4H-carborundum, Mo interstitial, 4H polytype, charge +3, spin 3/2, about C3v symmetry, nucleus: Mo with 6 C at 2.11 to 2.32 Å and 6 Si at 2.27 to 2.56 Å, part of the defect and with the most spin
functional: HSE06
remark: not checked against measurements; the ground state is unsure
CQ(⁹⁵Mo): -1.04 MHz
quadrupolar asymmetry parameter ηQ: 0.00